Calculated properties

Formula, Space group, Case, Functional, Remark, Result, measured
RePtS2Se2, "Cm, #8", on the lattice of TaPtS2Se2, r²SCAN+D3(BJ), -, average DOS within approximately ±0.2 eV of the Fermi level 0.625 states/eV per atom, -
Hf3ZrS6Se2, "C2/m, #12", -, PBE0, -, computed band gap E_g 2.0 eV, -
SrSc2O4, Ama2, -, PBEsol, -, effective mass of electrons 0.54 m_e, -
ZrTeSe4, C2/m, -, r²SCAN+D3(BJ), -, effective mass of electrons 0.16 m_e, -
MnAuNiAl, "Pmmm, #47", -, PBEsol+DMFT, not the ground state, long-time d-shell moment in the paramagnet (maximum over sites) 3.269 Bohr magnetons; max. instantaneous d moment 3.456 Bohr magnetons, -
MnZn2WO6, "P1, #1", spins parallel, optPBE-vdW, -, net magnetization 0.5 μB/atom, -
Ta4SnC2Se, "P-6m2, #187", +1.5% uniaxial strain along [1-100], r²SCAN, -, unit-cell edge length a 3.380 Å; c 12.55 Å; density 12.74 g/cm^3; average nearest-neighbor distance ⟨d_NN⟩ 2.364 Å; smallest first-neighbour distance of carbon 2.195 Å; largest C–ligand distance in the first coordination shell 2.225 Å, -
Cr3C2, "P4/mbm, #127", -, RPA@r²SCAN, doubtful: it includes the strain energy of another functional's geometry, ΔE_f 0.2 eV atom⁻¹, "Cr3C2 (orthorhombic, Pnma): formation enthalpy -88.8 kJ/mol (298 K)"